Within PBE0-D3(BJ)/SMD//B3LYP-D4, In–O bond cleavage in InCl2(H2O)-OIn(OH)2(H2O) (a cluster model of In2O3) by OH⁻ in aqueous solution (microsolvated by 3 additional H2O, c(etchant) = 1 mol/L, bond hydrolysis) (remark: this method missed its lab check; includes the metal's uptake of water; the metal may hold too few waters; forms with a further bridge, which can be much lower, were left out) is found to have a free energy of the pre-reaction complex with respect to the isolated reactants at 25 °C of -57.9 kJ mol⁻¹, a G(TS) − ΣG(isolated reactants) for In–O bond cleavage at 25 °C of -35.1 kJ mol⁻¹ and a ΔG(separated reactants → product complex) at 25 °C of -37.2 kJ mol⁻¹. F⁻-induced Si–N bond scission in SiF3-NHSi(OH)3 (a cluster representing silicon nitride) in water (explicit solvation by 3 further H2O, 1 mol dm⁻³ etchant, by an associative mechanism) was studied in ωB97M-V/C-PCM//B3LYP-D4 (remark: this method missed its lab check), where its free energy of the pre-reaction complex with respect to the isolated reactants at 25 °C equals 5.7 kJ mol⁻¹, its Gibbs free energy of the first transition state (Si-F bond formation) relative to the separated reactants at 25 °C equals 14.2 kJ mol⁻¹, its ΔG for forming the first intermediate, an adduct, from the separate reactants at 25 °C equals -42.4 kJ mol⁻¹, its ΔG of TS2 vs. separated reactants (Si–O formation, 25 °C) equals -9.0 kJ mol⁻¹, its ΔG(IM2) relative to isolated reactants (adduct, T = 25 °C) equals -12.6 kJ mol⁻¹ and its free energy at 25 °C of the third activated complex (2 hydrogen transfers) with the separated reactants taken as zero equals 7.0 kJ mol⁻¹. water attack facilitated by NH3(aq) on the SiN_x model cluster Si(NH2)2(OH)-NH2 with rupture of the Si–N bond (3 extra explicit H2O, [etchant] = 1 M, direct route, no adduct) was studied in LC-ωPBE-D3(BJ)/SMD//B3LYP-D4 (remark: this method missed its lab check), where its free energy of the pre-reaction complex with respect to the isolated reactants at 25 °C equals 16.1 kJ mol⁻¹, its activation free energy with respect to the isolated reactants at 25 °C (Si–N scission with Si–O formation and H transfer) equals 58.1 kJ mol⁻¹ and its ΔG(separated reactants → product complex) at 25 °C equals -35.8 kJ mol⁻¹. Within ωB97M-V/C-PCM//B3LYP-D4, the cleavage of the Si-N bond in Si(NHSiH3)2(NH2)-NH2 (Si3N4 cluster model) by aqueous HF in the presence of H3PO4 (3 extra explicit H2O, [preassociated etchant] = 1 M, associative mechanism) (remark: this method missed its lab check) is found to have a free energy of the pre-reaction complex with respect to the isolated reactants at 25 °C of 16.0 kJ mol⁻¹, a Gibbs free energy of the first transition state (Si-F bond formation) relative to the separated reactants at 25 °C of 28.4 kJ mol⁻¹, a ΔG(INT) vs. separated reactants (adduct, 25 °C) of -62.4 kJ mol⁻¹, a Gibbs free energy change ΔG on going from the separated reactants to the second TS (Si–N scission) at 25 °C of -29.3 kJ mol⁻¹ and a ΔG(separated reactants → product complex) at 25 °C of -74.9 kJ mol⁻¹.